Compound & Space group & Method & Result \\
\hline
antiperovskite SnFe3N & Pm-3m & r2SCAN & Bader partial charge averaged over Fe sites 0.51 e; Bader partial charge averaged over Sn sites -0.02 e; Bader partial charge averaged over N sites -1.50 e \\
Bi2TeSeI2 & Pm & r2SCAN+rVV10 & Bader partial charge averaged over Bi sites 1.02 e; Bader partial charge averaged over Te sites -0.43 e; Bader partial charge averaged over Se sites -0.70 e; Bader partial charge averaged over I sites -0.46 e \\
Sr3CuZn3 & C2/m & r2SCAN & Bader partial charge averaged over Sr sites 1.25 e; Bader partial charge averaged over Cu sites -0.83 e; Bader partial charge averaged over Zn sites -0.97 e \\
GaCrCl2F & P4/mmm & r2SCAN+U & Bader partial charge averaged over Ga sites 0.78 e; Bader partial charge averaged over Cr sites 1.52 e; Bader partial charge averaged over Cl sites -0.76 e; Bader partial charge averaged over F sites -0.79 e \\
V2Br5Cl & P1 & r2SCAN+U+rVV10 & Bader partial charge averaged over V sites 1.64 e; Bader partial charge averaged over Br sites -0.53 e; Bader partial charge averaged over Cl sites -0.62 e \\
Al2GaZnLa & I-4m2 & r2SCAN & Bader partial charge averaged over La sites 1.41 e; Bader partial charge averaged over Zn sites -0.95 e; Bader partial charge averaged over Ga sites -1.37 e; Bader partial charge averaged over Al sites 0.45 e \\
Rh2HfSn & I4/mmm & r2SCAN & Bader partial charge averaged over Rh sites -0.98 e; Bader partial charge averaged over Hf sites 1.69 e; Bader partial charge averaged over Sn sites 0.28 e \\
Cu15Ni2Sr2 & R-3m & r2SCAN & Bader partial charge averaged over Sr sites 1.34 e; Bader partial charge averaged over Ni sites -0.09 e; Bader partial charge averaged over Cu sites -0.17 e \\
Ti6SiSb2 & P-62m & r2SCAN & Bader partial charge averaged over Ti sites 1.03 e; Bader partial charge averaged over Si sites -2.45 e; Bader partial charge averaged over Sb sites -1.87 e \\
IrB3 & P-6m2 & r2SCAN & Bader partial charge averaged over Ir sites -0.13 e; Bader partial charge averaged over B sites 0.04 e \\
Al3Au4La2 & Cmce & r2SCAN & Bader partial charge averaged over La sites 1.52 e; Bader partial charge averaged over Au sites -1.82 e; Bader partial charge averaged over Al sites 1.41 e \\
Sc4AgAl12 & Im-3m & r2SCAN & Bader partial charge averaged over Sc sites 1.36 e; Bader partial charge averaged over Ag sites -2.62 e; Bader partial charge averaged over Al sites -0.23 e \\
RbSbH2Br8 & P-1 & r2SCAN+rVV10 & Bader partial charge averaged over Rb sites 0.88 e; Bader partial charge averaged over Sb sites 1.85 e; Bader partial charge averaged over H sites 0.21 e; Bader partial charge averaged over Br sites -0.39 e \\
SnO2Se2Cl8 & C2/c & r2SCAN+rVV10 & Bader partial charge averaged over Sn sites 2.28 e; Bader partial charge averaged over O sites -1.07 e; Bader partial charge averaged over Se sites 1.64 e; Bader partial charge averaged over Cl sites -0.43 e \\
LiAgPbCl6 & P-31c & r2SCAN+rVV10 & Bader partial charge averaged over Li sites 0.91 e; Bader partial charge averaged over Ag sites 0.72 e; Bader partial charge averaged over Pb sites 1.71 e; Bader partial charge averaged over Cl sites -0.56 e \\
BeYTlF6 & P2_1/m & r2SCAN & Bader partial charge averaged over Tl sites 0.90 e; Bader partial charge averaged over Y sites 2.43 e; Bader partial charge averaged over Be sites 1.78 e; Bader partial charge averaged over F sites -0.85 e \\